Simulation summary

compound	space group	system	functional	remark	specific surface energy [J/m^2]
rhombohedral Y3C	R-3m	(11-20) facet, 5.3 Å thin film	rMS-RPBEl	doubtful: it includes the strain energy of another functional's geometry	1.17
CaAuBi	F-43m	(110) surface, 9.7 Å film	PBEsol	-	0.74
trigonal Fe5Sn	P-3m1	(10-10) facet, 7.1 Å thin film	LDA	doubtful: it includes the strain energy of another functional's geometry	2.87
cubic AgAuPdSn	F-43m	(110) facet, 18.4 Å thin film	r2SCAN+rVV10	doubtful: the cells may differ in a second way, such as a distortion that only some of them made, so their differences needn't come from the stated change	1.02
tetragonal Y2NiAl4Si2	I4/mmm	(101) facet, 8.0 Å thin film	LDA	doubtful: it includes the strain energy of another functional's geometry	1.64
RuRh2Co2Al5	Cm	(010) surface, 6.2 Å film	r2SCAN+rVV10	doubtful: it includes the strain energy of another functional's geometry	2.66
rhombohedral Ag4CuS2	R-3m	(0001) facet, 21.3 Å thin film	r²SCAN	-	0.18
Z-phase NbCrN	-	(101) facet, 11.1 Å thin film	HSE06	doubtful: it includes the strain energy of another functional's geometry	3.78
trigonal LiBaAlF6	P312	(11-20) facet, 10.3 Å thin film	r²SCAN	-	0.61
NiZn2Al6	P-62m	(10-10) surface, 6.0 Å film	r2SCAN+rVV10	-	1.12
orthorhombic ordered Hg0.5Zn0.5Te	Pmn21	(100) facet, 6.6 Å thin film	PET-OMat-S (machine-learned potential)	-	0.17
monoclinic CdHgZn2Te4	Cm	(010) facet, 6.6 Å thin film	PET-OMat-S (machine-learned potential)	-	0.15
tetragonal CaNiSiGe2	I4mm	(100) facet, 8.4 Å thin film	PBEsol	-	0.98
orthorhombic CsO4I	-	(001) facet, 14.4 Å thin film	PET-OMat-S (machine-learned potential)	-	0.08
orthorhombic La2Al2Ge	Cmcm	(100) facet, 8.2 Å thin film	HSE06	doubtful: it includes the strain energy of another functional's geometry	1.06
orthorhombic Cd2Zn3S3Se2	Imm2	(100) facet, 7.9 Å thin film	HSE06	-	0.37
orthorhombic MgCu2SiS2Se2	Fmm2	(110) facet, 11.0 Å thin film	r2SCAN+SOC	doubtful: it includes the strain energy of another functional's geometry	0.71
rhombohedral BaSrZnAl	R3m	(11-20) facet, 8.9 Å thin film	vdW-DF3-opt2	doubtful: it includes the strain energy of another functional's geometry	0.63
tetragonal Pt7AlGe2	I4/mmm	(100) facet, 7.9 Å thin film	PBEsol	-	1.72
PdNi3GeSi	P3m1	(11-20) surface, 5.9 Å film	HSE06	doubtful: it includes the strain energy of another functional's geometry	1.64
orthorhombic Rb2TeSe2	Cmc21	(110) facet, 12.7 Å thin film	MACE-MPA-0+D3(BJ) (machine-learned potential)	-	0.32
monoclinic Mg2Cr2O7	C2/m	(110) facet, 9.9 Å thin film	HSEsol	doubtful: it includes the strain energy of another functional's geometry	0.32
monoclinic Li2HgHF6	C2/m	(100) facet, 11.2 Å thin film	r²SCAN	-	0.27
orthorhombic Ni2Zr2Ge3	Cmcm	(110) facet, 7.6 Å thin film	LDA	doubtful: it includes the strain energy of another functional's geometry	2.09
orthorhombic NbPt2	Immm	(110) facet, 11.4 Å thin film	r²SCAN	-	2.02
rhombohedral RhTeS2	R-3m	(11-20) facet, 5.3 Å thin film	GAM	doubtful: it includes the strain energy of another functional's geometry	0.43
Ta2Mo	P-3m1	(10-10) surface, 11.9 Å film	r²SCAN	-	2.96
cubic PdIn	P213	(001) facet, 5.2 Å thin film	PBEsol	-	1.06
cubic Ti2CoCu	Fm-3m	(110) facet, 8.4 Å thin film	LDA	doubtful: it includes the strain energy of another functional's geometry	1.97
Pt5Al	C2/m	(100) surface, 11.5 Å film	MEAM (force field)	-	2.32
tetragonal CaCu2As2	P4/nmm	(100) facet, 8.2 Å thin film	r2SCAN-L	doubtful: it includes the strain energy of another functional's geometry	0.73
tetragonal Rb2MgCl2Br2	I4/mmm	(100) facet, 7.5 Å thin film	PET-MAD-S 1.6 (machine-learned potential)	-	0.27